With rVV10, we obtain for P8SeS3 (Cm) an energy of formation of -0.06 eV/atom.
Calculations on Cu2Sn3 (P-3m1) with PBEsol+D3(BJ) yield an energy of formation of 0.03 eV/atom.
With DFT-PBEsol, we obtain for AgPdSrBa (Amm2, orthorhombic) an energy of formation of -0.39 eV/atom.
With RPA@r²SCAN, we obtain for Sn₂AsS (R-3m, rhombohedral) (remark: doubtful: it includes the strain energy of another functional's geometry) an energy of formation of -0.21 eV/atom.
Calculations on Mn2FeGe (F-43m) with DFT (LDA) (remark: doubtful) yield an energy of formation of -0.16 eV/atom.
With PET-OMat-S (machine-learned potential), we obtain for ZrNbC2 (R-3m) an energy of formation of -0.75 eV/atom.
Calculations on half-Heusler SnCoV with DFT-PBEsol yield an energy of formation of -0.19 eV/atom.
With MACE-MPA-0 (machine-learned potential), we obtain for HfCa₂OS₃ (Immm, orthorhombic) an energy of formation of -2.20 eV/atom.
With DFT-HSE06, we obtain for W₆Nb₄MoTa (I4/mmm, tetragonal) an energy of formation of -0.06 eV/atom.
Calculations on AuSrBa₂ (P4/mmm, tetragonal) with DFT-PBEsol yield an energy of formation of -0.35 eV/atom.
With DFT (LDA), we obtain for Ca3YLu2Rh6 (Cmmm) (remark: doubtful: it includes the strain energy of another functional's geometry) an energy of formation of -0.61 eV/atom.
Calculations on KFrBr₂ (R-3m, rhombohedral) with DFT-PBEsol yield an energy of formation of -1.82 eV/atom.